When Mn4TiSc (F-43m) (under biaxial strain of -3% in the (111) plane) is calculated with PBEsol+DMFT, the max. long-lived d moment (PM state) is 0.739 Bohr magnetons, the highest instantaneous on-site magnetic moment of the d electrons is 2.130 Bohr magnetons and the quasiparticle mass enhancement 1/Z is 1.567.
We ran PBEsol on Zn2MgPbSe2Te2 (Cm) and found that its static ε_r is 23.8.
We ran PBEsol on ZrCa6Se8 (Fm-3m) (under 2 GPa) and found that its lowest optical-branch frequency at the BZ center (negative for an imaginary mode) is 73.29 cm-1, its average high-frequency dielectric constant is 6.420, its orientationally averaged refractive index in the long-wavelength limit is 2.534 and its double refraction (n_e − n_o) is 0.000.
When InSc2Lu2N5 (R3m) is calculated with PET-OMat-S (machine-learned potential) (remark: without LO-TO splitting), the highest phonon wavenumber at q = 0 (without LO–TO splitting) is 601 cm-1.
We ran r²SCAN on rhombohedral LaAlO3 (R-3c) (-1.5% biaxial strain in the (0001) plane) (remark: without LO-TO splitting) and found that its highest phonon wavenumber at q = 0 (without LO–TO splitting) is 799 cm-1.
When ZnHg2MgTe4 (P3m1) (+2.25% [11-20]/[0001] shear strain) is calculated with evGW0@r²SCAN, the calculated VBM–CBM gap is 0.88 eV.
When SiNbC2 (I41/amd) is calculated with HSE06, the calculated VBM–CBM gap is 0.00 eV.
We ran HSE06 on ZrGa2Ge (P4/mmm) (remark: without LO-TO splitting) and found that its highest phonon wavenumber at q = 0 (without LO–TO splitting) is 219 cm-1.